Computed values

Task: estimate the DFT (r2SCAN) result for Mg2LaZn2 [I4/mmm] ((110) in-plane biaxial strain of -3%).
Answer: computed band gap 0.00 eV

Task: estimate the optB88-vdW result for GeSnS2 [C2/m].
Answer: computed band gap 0.00 eV

Task: estimate the DD-r²SCANH result for Sc2PbTiO6 [R3] ((0001) in-plane biaxial strain of +3.6%).
Answer: computed band gap 4.02 eV

Task: estimate the DFT-PBEsol result for AsOF [Pna21].
Answer: computed band gap 4.06 eV

Q: What does HSE06+D3 give for Se2S [C2]?
A: The computed band gap is 2.48 eV.

Task: estimate the r²SCAN+rVV10 result for Zr3Ge [Pm-3m].
Answer: computed band gap 0.00 eV
Experimentally, Zr3Ge (tP32 (Ti3P), P42/n) has a band gap of 0 eV (a metal, no gap).

Q: What does hybrid DFT (HSE06) give for SrAuCuSi2 [I-4m2] (uniaxial [001] strain of +0.8%)?
A: The computed band gap is 0.00 eV.

Q: What does SCAN give for NiAs-type aluminium arsenide (uniaxial [0001] strain of -1%)?
A: The computed band gap is 0.00 eV.
In experiments on unstrained AlAs (F-43m), the band gap is 2.16 eV (approximate).

Q: What does hybrid DFT (HSE06) give for cadmium gallium sulfide (CdGa2S4) [I-4] (in the unit cell of CoGa2S4)?
A: The computed band gap is 3.44 eV.
When unstrained CdGa2S4 (I-4) is measured, the band gap is 3.44 eV (single crystal, photoelectric measurements).

Task: estimate the TM result for ordered Sc0.5Ga0.25Al0.25N [P2/m].
Answer: computed band gap 1.13 eV

Q: What does hybrid DFT (HSE06) give for Y2SH4 [R-3m]?
A: The computed band gap is 1.88 eV.

Task: estimate the hybrid DFT (HSE06) result for Ni2CuGa4 [I4/mmm].
Answer: computed band gap 0.00 eV

Q: What does DFT (r2SCAN) give for RbHBrI [Pm] (in the unit cell of CsHBrI)?
A: The computed band gap is 4.25 eV.

Task: estimate the hybrid DFT (HSE06) result for PbGeTe4 [I422] ((001) in-plane biaxial strain of -0.5%).
Answer: computed band gap 0.00 eV

Task: estimate the hybrid DFT (HSE06) result for KSbSe2 [R-3m].
Answer: computed band gap 1.24 eV

Q: What does hybrid DFT (HSE06) give for Na4LiInO4 [C2]?
A: The computed band gap is 2.23 eV.